Calculated properties

r²SCAN+rVV10 gives a C atom (bonded to 3 H and Si; one of 3 alike) of intact adsorbed SiMe3Cl on bare AlN(10-10) (coverage 1.08 per nm²) (remark: at best metastable, as a reacted form is lower) a d(C–H) of 1.09 angstrom, a d(C–Si) of 1.85 angstrom and a vertical distance above the highest heavy atom of the adsorbate-free surface of 3.2 angstrom. r²SCAN+rVV10 gives antipolar orthorhombic (Pbca) HfO2 with Al on 6.25% of the cation sites and Nb on 6.25% of the cation sites (stress-free, one quasi-random Hf28Al2Nb2O64 cell) a volume/cation of 32.33 Å3. HSE06 (relaxed in HSE06) predicts that V_O + 2H defect complex in low-density amorphous InGaZnO4 (4.75 g cm⁻³) (averaged over sites, E_F = CBM, ½O2 and ½H2 references) (remark: a learned potential made the glass; not checked against measurements) has a formation energy in charge state +2 of 3.29 eV and a formation energy in charge state 0 of 3.57 eV. DFT (r2SCAN) gives C impurity at the coincidence-matched Cu(111)/Ta(110) (bcc) heterointerface (energetically preferred site, coverage of one solute per 0.78 nm², surface cells matched 14:10, misorientation 10.2°, Ta in-plane strains 3.1% and -2.7%) (remark: an idealized interface, with no sites tried inside the Ta) a solute-to-nearest-Ta distance for the C solute of 2.06 angstrom, a solute-to-nearest-Cu distance for the C solute of 2.29 angstrom, a q_Bader of the C solute of -1.86 e and an atomic volume of the C solute (Voronoi) of 10.4 Å3.